First-principles data

Compound	System	Method	Remark	ΔE_B(Ni 2p3/2) relative to the substrate line [eV]	Initial-state part of BE(Ni 2p3/2) − BE(substrate Ni 2p3/2) [eV]	Final-state component of the Ni 2p3/2 CLS (referenced to the substrate line) [eV]
bare NiSi(010), in the setting Pnma, whose b is the shortest axis	surface Ni atom (bonded to H and 4 Si, and to Si of the adsorbate; 0.2 Å above the adsorbate-free surface's top heavy atom) beside intact adsorbed SiH4, coverage 0.89 per nm²	r2SCAN ΔSCF on r2SCAN+rVV10 geometries	its lab check passed, but had no case like this; the thin slab distorts; the surface is metastable, as it has a lower form; at best metastable, as a reacted form is lower	-0.33	-0.34	0.01